Calculated properties

Within r2SCAN0, ordered Cs<sub>0.5</sub>Li<sub>0.5</sub>F in #46 is found to have a calculated least direct gap of 9.79 eV, a density of 4.29 g/cm³ and an energy above competing phases of 64 meV/atom.
CeZnAsN in #166 was studied in HSE, where its calculated least direct gap equals 0.91 eV.